First-principles data

HSE06 run on 4H-SiC (P63mc), Mg on Si's site next to Ti on Si's site, 4H polytype, charge 0, spin 1, on the quasi-cubic site of Si and the quasi-cubic site of Si, about C1 symmetry, nucleus: Si with 4 C at 1.86 to 1.88 Å, 1.86 Å from the atom with the most spin (remark: the ground state is unsure; the isotropic part lacks core polarization) finished: ²⁹Si principal hyperfine coupling constant (smallest in magnitude) = 12.9 MHz, middle principal silicon-29 HFC value by magnitude = 13.6 MHz, ²⁹Si principal hyperfine coupling constant of largest magnitude = 14.1 MHz
HSE06 run on diamond cubic Si (Fd3̄m), point defect Bi_Si, charge 0, spin 1/2, about Td symmetry, nucleus: Si with 4 Si at 2.36 Å, 5.91 Å from the atom with the most spin, mean of 24 alike (remark: the cell is far too small for this state; rough, as it's sensitive to the k-mesh; the isotropic part lacks core polarization) finished: ²⁹Si principal hyperfine coupling constant (smallest in magnitude) = -6.53 MHz, middle principal silicon-29 HFC value by magnitude = -6.79 MHz, ²⁹Si principal hyperfine coupling constant of largest magnitude = -7.06 MHz